In–Zn–Ga–Sn–O glass (26.9 at.% In, 6.5 at.% Zn, 4.5 at.% Ga, 2.9 at.% Sn and 59.3 at.% O) by r2SCAN+rVV10 (remark: a learned potential made the glass) → density 6.56 g/cm³
Zn₂₈.₈Ga₁₁.₉In₅O₅₄.₂ glass by r2SCAN+rVV10 (remark: a learned potential made the glass) → density 5.660 g/cm³, Young's modulus 93.761 GPa, mean coordination of the cations 4.354, mean bond length 1.976 Å, formation energy -1.711 eV/atom
amorphous Al64Hf36 oxide by r2SCAN+rVV10 (remark: a learned potential made the glass) → density 5.95 g/cm³
amorphous Al40Zr27Hf22Te11 oxide by r2SCAN+rVV10 (remark: a learned potential made the glass) → density 5.729 g/cm³, Young's modulus 129.770 GPa, mean coordination of the cations 5.561, mean bond length 2.013 Å, formation energy -3.197 eV/atom
amorphous Sb53Se30S11Te6 by r2SCAN+rVV10 (remark: a learned potential made the glass) → density 5.371 g/cm³, Young's modulus 23.021 GPa, mean coordination 2.731, mean bond length 2.723 Å, formation energy -0.087 eV/atom
Ta–Y–Hf–O glass (18.7 at.% Ta, 11.9 at.% Y, 1.6 at.% Hf and 67.8 at.% O) by r2SCAN+rVV10 (remark: a learned potential made the glass) → density 7.166 g/cm³, Young's modulus 97.463 GPa, mean coordination of the cations 6.160, mean bond length 2.118 Å, formation energy -3.380 eV/atom
Si–K–Ti–O glass (28.9 at.% Si, 4.6 at.% K, 2.1 at.% Ti and 64.3 at.% O) by r2SCAN+rVV10 (remark: a learned potential made the glass) → density 2.316 g/cm³, Young's modulus 57.359 GPa, mean coordination of the cations 4.467, mean bond length 1.923 Å, formation energy -2.958 eV/atom
Ti–Zr–Si–O glass (16 at.% Ti, 9.7 at.% Zr, 7.7 at.% Si and 66.7 at.% O) by r2SCAN+rVV10 (remark: a learned potential made the glass) → density 3.86 g/cm³
SbTe glass (atomic ratio Sb:Te = 57:43) by r2SCAN+rVV10 (remark: a learned potential made the glass) → density 5.996 g/cm³, Young's modulus 24.120 GPa, mean coordination 2.813, mean bond length 2.907 Å, formation energy 0.044 eV/atom
amorphous Si50Al18Sr18Ti14 oxide by r2SCAN+rVV10 (remark: a learned potential made the glass) → density 3.054 g/cm³, Young's modulus 72.683 GPa, mean coordination of the cations 4.749, mean bond length 1.966 Å, formation energy -3.148 eV/atom
amorphous Si31As24Se45 by r2SCAN+rVV10 (remark: a learned potential made the glass) → density 3.58 g/cm³
GeAsTe glass (atomic ratio Ge:As:Te = 44:6:50) by r2SCAN+rVV10 (remark: a learned potential made the glass) → density 5.47 g/cm³